La2FeSn2 in C2/m / r2SCAN / electric field gradient V$_{zz}$ at Fe 2.31 ×10²¹ V/m² / (V$_{xx}$ − V$_{yy}$)/V$_{zz}$ at the Fe site 0.32
Ti$_5$C$_4$O in R-3m / r2SCAN / ε″ (interband, 0.5 eV) 37 / ε″ (interband, 0.75 eV) 17 / ε″ (interband, 1 eV) 13 / ε″ (interband, 1.25 eV) 11 / ε″ (interband, 1.5 eV) 7.9 / ε″ (interband, 2 eV) 10